Computed values

When TiMnSb<sub>2</sub> (P-3m1) (with the lattice vectors of MnHfSb<sub>2</sub>) is calculated with GGA-PBEsol, the density of states within about 0.2 eV of the Fermi level is 0.745 states/eV per atom, the mean Fermi velocity is 3.413 10⁵ m/s, the spin polarisation near the Fermi level is 5.40 %, the shear modulus (Hill average) is 41.03 GPa, the Young's modulus (Hill average) is 100.4 GPa and the elastic constant C11 is 96.59 GPa.

When Ti5C4 (I4/m) (on the lattice of Ti5N4) is calculated with GGA-PBEsol, the density of states within about 0.2 eV of the Fermi level is 0.273 states/eV per atom.

We ran rev-vdW-DF2 on IrRuHf<sub>2</sub> (Fm-3m) and found that its density of states within about 0.2 eV of the Fermi level is 0.874 states/eV per atom, its mean Fermi velocity is 4.002 10⁵ m/s, its elastic constant C11 is 193.2 GPa, its elastic constant C12 is 216.8 GPa and its elastic constant C44 is 79.42 GPa.

When Ir<sub>6</sub>RhMn (Fmmm) is calculated with r²SCAN, the density of states within about 0.2 eV of the Fermi level is 0.909 states/eV per atom, the spin polarisation near the Fermi level is 4.79 % and the largest spin moment on one atom is 3.444 μB.

When C40 tantalum disilicide (+1% [11-20] uniaxial strain) is calculated with AM05, the density of states within about 0.2 eV of the Fermi level is 0.362 states/eV per atom, the energy relative to the unstrained cell is 1.600 meV/atom and the uniaxial stress, positive in tension is 3.667 GPa.

When rock-salt niobium(IV) carbide (Fm-3m) ((110) biaxial strain, ε = +0.8%) is calculated with r²SCAN, the density of states within about 0.2 eV of the Fermi level is 0.357 states/eV per atom, the mean Fermi velocity is 8.308 10⁵ m/s, the energy relative to the unstrained cell is 2.846 meV/atom and the mean in-plane stress, positive in tension is 5.070 GPa.

When Mo<sub>4</sub>W<sub>3</sub>Nb<sub>2</sub> (P-3m1) is calculated with r²SCAN, the density of states within about 0.2 eV of the Fermi level is 0.383 states/eV per atom.

When CoPd (phase not stated) at ambient pressure is measured, the ordered moment is 2 μB (for Co, neutron diffraction). We ran PBEsol+SOC on CoPd (R-3m) (at 12 GPa) and found that its density of states within about 0.2 eV of the Fermi level is 1.006 states/eV per atom, its largest spin moment on one atom is 1.835 μB and its largest orbital moment on one atom, in size is 0.092 μB.

When HfSTe (Aem2) is calculated with BEEF-vdW, the density of states within about 0.2 eV of the Fermi level is 0.191 states/eV per atom.

When In<sub>4</sub>GaP<sub>4</sub>Bi (R3m) ((0001) biaxial strain, ε = -3%) is calculated with GGA-PBEsol, the density of states within about 0.2 eV of the Fermi level is 0.195 states/eV per atom, the energy relative to the unstrained cell is 16.20 meV/atom and the mean in-plane stress, positive in tension is -3.439 GPa.

We ran AM05 on InBi (P-6m2) and found that its density of states within about 0.2 eV of the Fermi level is 0.543 states/eV per atom and its mean Fermi velocity is 9.785 10⁵ m/s.

We ran rVV10 on PtTaNbTe6 (Cm) (+3% biaxial strain in the (001) plane) and found that its density of states within about 0.2 eV of the Fermi level is 0.301 states/eV per atom, its energy relative to the unstrained cell is 10.61 meV/atom and its mean in-plane stress, positive in tension is 1.855 GPa.

We ran r²SCAN on CoAu<sub>7</sub> (Fm-3m) (with the lattice vectors of Ir<sub>7</sub>Co) and found that its density of states within about 0.2 eV of the Fermi level is 0.311 states/eV per atom, its spin polarisation near the Fermi level is -16.14 %, its elastic constant C11 is 452.5 GPa, its elastic constant C12 is 397.5 GPa, its elastic constant C44 is 105.2 GPa and its largest spin moment on one atom is 1.952 μB.

When CuAu<sub>3</sub> (I4/mmm) is calculated with LAK, the density of states within about 0.2 eV of the Fermi level is 0.258 states/eV per atom and the mean Fermi velocity is 12.30 10⁵ m/s.

We ran HSE on InTi<sub>4</sub>C<sub>2</sub>O (P-6m2) and found that its density of states within about 0.2 eV of the Fermi level is 0.278 states/eV per atom, its shear modulus (Hill average) is 132.9 GPa, its Young's modulus (Hill average) is 320.3 GPa, its elastic constant C11 is 389.0 GPa, its elastic constant C12 is 80.97 GPa and its elastic constant C13 is 82.38 GPa.

Experiment gives NbB2 (P6/mmm) a Young's modulus of 630 GPa. We ran GGA-PBEsol on hexagonal niobium diboride and found that its density of states within about 0.2 eV of the Fermi level is 0.337 states/eV per atom, its mean Fermi velocity is 8.279 10⁵ m/s, its shear modulus (Hill average) is 219.0 GPa, its Young's modulus (Hill average) is 529.2 GPa, its elastic constant C11 is 617.6 GPa and its elastic constant C12 is 123.3 GPa.